monoclinic NaLiMgZrSe4 (P2/m, no. 10), -1.5% uniaxial strain along [100], other dimensions held by HSE06 hybrid DFT → calculated smallest direct gap 1.260 eV, hole mass (harmonic mean over directions) 0.449 m_e, energy relative to the unstrained cell 1.516 meV/atom, uniaxial stress, positive in tension -1.455 GPa